{"formula": "MoOS", "sg": "P4/nmm", "xc": "DFT (LDA)", "density of states N(E) averaged over approximately EF ± 0.2 eV [states/eV per atom]": 0.572}
{"formula": "Ni4 Pd1", "sg": "R-3m, no. 166", "case": "NM calculation", "xc": "DFT-PBEsol", "density of states N(E) averaged over approximately EF ± 0.2 eV [states/eV per atom]": 2.785, "relative energy E_rel (FM-initialized state taken as zero) [meV per Ni atom]": 69.67}
{"formula": "WVS3Se", "sg": "P3m1", "xc": "PBE+D3(BJ)", "density of states N(E) averaged over approximately EF ± 0.2 eV [states/eV per atom]": 0.248, "spin polarization around the Fermi energy [%]": -29.62, "largest atomic spin magnetic moment [Bohr magnetons]": 0.654}
{"formula": "gamma-TiCu", "sg": "P4/nmm, no. 129", "case": "under 2 GPa", "xc": "rev-vdW-DF2", "density of states N(E) averaged over approximately EF ± 0.2 eV [states/eV per atom]": 0.609, "Fermi velocity averaged over the Fermi surface [10⁵ m/s]": 3.771}
{"formula": "NbWSSe3", "sg": "P3m1", "xc": "GFN1-xTB (tight binding)", "density of states N(E) averaged over approximately EF ± 0.2 eV [states/eV per atom]": 0.783, "arithmetic mean of the Voigt and Reuss shear moduli [GPa]": 13.83, "Hill Young's modulus EH [GPa]": 38.15, "elastic modulus C11 [GPa]": 112.8, "elastic modulus C12 [GPa]": 40.36, "elastic modulus C13 [GPa]": 18.43}
{"formula": "Pd1 Si4 Ti3", "sg": "Pm, no. 6", "case": "(001) in-plane biaxial strain of +1%", "xc": "DFT-r2SCAN", "density of states N(E) averaged over approximately EF ± 0.2 eV [states/eV per atom]": 0.598, "strain energy [meV/atom]": 1.568, "mean in-plane stress (negative in compression) [GPa]": 1.868}
{"formula": "CdCTe2", "sg": "R3m", "xc": "rev-vdW-DF2", "density of states N(E) averaged over approximately EF ± 0.2 eV [states/eV per atom]": 0.477, "Fermi velocity averaged over the Fermi surface [10⁵ m/s]": 4.682}
{"formula": "Re1 S1 Se1", "case": "nanosheet", "xc": "DFT (LDA)", "density of states N(E) averaged over approximately EF ± 0.2 eV [states/eV per atom]": 0.515, "average in-plane Young's modulus of the sheet [N/m]": 127.0}
{"formula": "In2 La1 Ni1", "sg": "Cmmm, no. 65", "xc": "DFT-PBE", "density of states N(E) averaged over approximately EF ± 0.2 eV [states/eV per atom]": 0.713}
{"formula": "GeSi4C4Sn", "sg": "P3m1", "case": "at 6 GPa", "xc": "rev-vdW-DF2", "density of states N(E) averaged over approximately EF ± 0.2 eV [states/eV per atom]": 0.193}
{"formula": "Ag1 Ga1 O1 Se1", "sg": "R3m, no. 160", "xc": "SCAN", "density of states N(E) averaged over approximately EF ± 0.2 eV [states/eV per atom]": 0.220, "Fermi velocity averaged over the Fermi surface [10⁵ m/s]": 4.062}
{"formula": "Ti1 W1 Zn6", "sg": "P4/mmm, no. 123", "case": "+3% biaxial strain in (001), no Poisson relaxation", "xc": "DFT-PBE", "density of states N(E) averaged over approximately EF ± 0.2 eV [states/eV per atom]": 0.381}
{"formula": "Pb2 Si1", "sg": "Imm2, no. 44", "case": "uniaxial strain ε = +0.75% along [100]", "xc": "DFT (LDA)", "density of states N(E) averaged over approximately EF ± 0.2 eV [states/eV per atom]": 0.206, "strain energy [meV/atom]": 0.173, "stress along the uniaxial loading direction (positive for tension) [GPa]": 0.296}
{"formula": "L12 TaCo3", "sg": "Pm-3m, no. 221", "xc": "DFT-PBE", "density of states N(E) averaged over approximately EF ± 0.2 eV [states/eV per atom]": 1.002, "Fermi velocity averaged over the Fermi surface [10⁵ m/s]": 2.495}
{"formula": "Co1 Ge1 Pt1 Si1", "sg": "P21/m, no. 11", "xc": "AM05", "density of states N(E) averaged over approximately EF ± 0.2 eV [states/eV per atom]": 0.230}
{"formula": "Ni2 Ru1 Si6", "sg": "P-3m1, no. 164", "xc": "DFT-r2SCAN", "density of states N(E) averaged over approximately EF ± 0.2 eV [states/eV per atom]": 0.251}
{"formula": "Hf1 N1", "sg": "P63/mmc, no. 194", "xc": "DFT (LDA)", "density of states N(E) averaged over approximately EF ± 0.2 eV [states/eV per atom]": 0.254}
{"formula": "Au4 In3 Sn1", "sg": "Pmm2, no. 25", "case": "uniaxial strain ε = -3.6% along [001]", "xc": "DFT-PBE", "density of states N(E) averaged over approximately EF ± 0.2 eV [states/eV per atom]": 0.327, "stress along the uniaxial loading direction (positive for tension) [GPa]": -1.896}
{"formula": "Co3 Mn3 Pt2", "sg": "P4mm, no. 99", "case": "uniaxial strain ε = -2.4% along [110]", "xc": "DFT (LDA)", "remark": "not the ground state", "density of states N(E) averaged over approximately EF ± 0.2 eV [states/eV per atom]": 1.323, "spin polarization around the Fermi energy [%]": -19.82, "largest atomic spin magnetic moment [Bohr magnetons]": 3.314}
{"formula": "FeSi-type PtAl", "case": "under 9 GPa", "xc": "DFT-r2SCAN", "remark": "doubtful", "density of states N(E) averaged over approximately EF ± 0.2 eV [states/eV per atom]": 0.141}
{"formula": "Mg2 Pb1", "sg": "Fm-3m, no. 225", "case": "+3% [001] uniaxial strain, lateral dimensions fixed", "xc": "DFT-PBE", "density of states N(E) averaged over approximately EF ± 0.2 eV [states/eV per atom]": 0.121, "strain energy [meV/atom]": 4.349, "stress along the uniaxial loading direction (positive for tension) [GPa]": 1.597}
{"formula": "B2 ScCu", "sg": "Pm-3m", "xc": "DFT-PBEsol", "density of states N(E) averaged over approximately EF ± 0.2 eV [states/eV per atom]": 0.670, "Fermi velocity averaged over the Fermi surface [10⁵ m/s]": 4.944, "arithmetic mean of the Voigt and Reuss shear moduli [GPa]": 43.62, "Hill Young's modulus EH [GPa]": 114.1, "elastic modulus C11 [GPa]": 142.2, "elastic modulus C12 [GPa]": 77.06}
{"formula": "C2 Ge2 Si3 Sn1", "sg": "Pmm2, no. 25", "case": "(001) in-plane biaxial strain of +2%", "xc": "DFT-r2SCAN", "density of states N(E) averaged over approximately EF ± 0.2 eV [states/eV per atom]": 0.212, "strain energy [meV/atom]": 7.621, "mean in-plane stress (negative in compression) [GPa]": 3.594}
{"formula": "Li3SbAs2Cl2", "sg": "Fmm2", "case": "at 3 GPa", "xc": "revPBE", "density of states N(E) averaged over approximately EF ± 0.2 eV [states/eV per atom]": 0.147}